Computed values

We ran HSE06 on bavsiite (VBaSi2O7) and found that its computed band gap is 4.2 eV. We ran r2SCAN on tetragonal SnIn3Pt4La2 (P-4m2) and found that its field gradient Vzz (La) is 2.30 ×10²¹ V/m², its field gradient's asymmetry (La) is 0.29, its quadrupole coupling size (La) is 11.4 MHz, its highest NQR line (La) is 2.43 MHz, its field gradient Vzz (Sn) is -4.30 ×10²¹ V/m² and its field gradient's asymmetry (Sn) is 0.00. We ran r2SCAN+U on tetragonal Np2Al2O5 (P4/mmm) and found that its net magnetic moment is 0.0 μB per atom. We ran r2SCAN on monoclinic PtFe2 (C2/m) and found that its resistivity times mean free path along worst axis is 13.0 ×10⁻¹⁶ Ω m² and its spin polarisation of current is 68 %. When triclinic Ag2Sc13 (P-1) is calculated with r2SCAN, the magnetisation is 0.22 T and the spin polarisation at Fermi level is -8 %. We ran r2SCAN on B8 beryllium telluride and found that its reflectance (450 nm) is 42 %, its reflectance (550 nm) is 56 %, its reflectance (633 nm) is 50 % and its reflectance (650 nm) is 49 %. When ZrAu6In (Pmm2) is calculated with r2SCAN, the electrons per atom (filled shells, Zr 4d) is 3.1, the band centre from the Fermi level (filled shells, Zr 4d) is -3.06 eV, the electrons per atom (filled shells, Au 5d) is 9.6, the band centre from the Fermi level (filled shells, Au 5d) is -4.92 eV, the electrons per atom (filled shells, In 5s) is 1.3 and the band centre from the Fermi level (filled shells, In 5s) is -6.53 eV. We ran r2SCAN on triclinic PtSi3As2 (P1) and found that its electrons per atom (filled shells, As 4p) is 3.6 and its band centre from the valence band top (filled shells, As 4p) is -3.91 eV. We ran r2SCAN on LuNiOsSi2 (I-4m2) and found that its electrons per atom (filled shells, Lu 5d) is 2.3, its band centre from the Fermi level (filled shells, Lu 5d) is -3.42 eV, its electrons per atom (filled shells, Lu 4f) is 14, its band centre from the Fermi level (filled shells, Lu 4f) is -5.01 eV, its electrons per atom (filled shells, Ni 3d) is 8.8 and its band centre from the Fermi level (filled shells, Ni 3d) is -2.68 eV. We ran r2SCAN+rVV10 on triclinic CsHI6 (P-1) and found that its computed least direct gap is 1.76 eV and its computed band gap with spin-orbit coupling is 1.57 eV. When orthorhombic Bi2TlRbCs2 (Ibam) is calculated with r2SCAN+rVV10, the formation energy is -0.4 eV per atom. When monoclinic La6P5 (C2/m) is calculated with r2SCAN+rVV10, the mean Bader charge (La) is 1.54 e and the mean Bader charge (P) is -1.81 e.